We ran rev-vdW-DF2//r²SCAN+rVV10 on the reaction [C6H6N]* + NiCp2 → C5H5* + [C6H6N]Ni(C5H5) (NiCp2 = bis(cyclopentadienyl)nickel) at a full inhibitor layer of aniline (bound by aniline → C6H6N* + ½ H2; 4.5 per nm²) on bare TiN(100) (1.78 nm² cell) (remark: not checked against measurements; a structure isn't fully relaxed; from a constrained structure, not a true saddle; its electronic state is in doubt) and found that its activation barrier relative to the adsorbed state is 4.60 eV.
We ran ωB97M-V//r²SCAN+rVV10 on the reaction O-H* + Hf(NEtMe)4 → O-Hf(NEtMe)3* + HNEtMe (Hf(NEtMe)4 = tetrakis(ethylmethylamido)hafnium) on OH-terminated amorphous HfO2 (6.7 OH nm⁻²) (lateral cell area: 1.19 nm²) (remark: r2SCAN+rVV10 missed its lab check on barriers; crowded by its periodic images; includes a rearrangement of the surface; one patch of a glass that a learned potential made) and found that its activation barrier relative to the adsorbed state is 0.11 eV.
When the reaction C4H7O2* + H2O → nPrCOOH + OH* at a full inhibitor layer of butanoic acid (bound by nPrCOOH → C4H7O2* + ½ H2; 6.3 per nm²) on clean ruthenium (0001) surface (lateral cell area: 1.57 nm²) is calculated with optB88-vdW//r²SCAN+rVV10 (remark: r2SCAN+rVV10 missed its lab check on layers' densities and losses; the saddle may be that of another motion), the TS energy relative to separated reactants is 0.33 eV.
We ran rev-vdW-DF2//r²SCAN+rVV10 on tris(dimethylamino)silane adsorbed on a full inhibitor layer of (dimethylamino)trimethylsilane (bound by SiMe3(NMe2) + H* → SiC3H9* + C2H7N; 0.7 per nm²) on methylated amorphous SiO2 (a model of SiOCH), with 2.8 Si-CH3 and 1.4 OH per nm² (1.45 nm² cell) (remark: not checked against measurements; one patch of a glass that a learned potential made; the slab may have a lower form) and found that its non-dissociative adsorption energy (negative if bound) is -0.70 eV.
We ran r²SCAN+rVV10 on the reaction RuO4 → RuO3* + O* on Cu(100), with half a layer of Cl in fourfold hollows (c(2×2)) (1.01 nm² cell) (remark: other bonds change too; the saddle may be that of another motion) and found that its dTS(Ru–O) of the bond cleaved in the reaction is 3.40 Å and its lower bound on the magnitude of the imaginary vibrational frequency at the transition state is 55 cm-1.
We ran rev-vdW-DF2//r²SCAN+rVV10 on the reaction MoOCl4 → MoCl2* + O* + Cl* + Cl* (in which further bonds part too) on (110)-oriented W with a (2×1) superstructure of O in threefold hollows (one O per two surface W atoms) (lateral cell area: 1.13 nm²) (remark: not checked against measurements) and found that its energy change of reaction from isolated reactants to adsorbed products is -4.45 eV.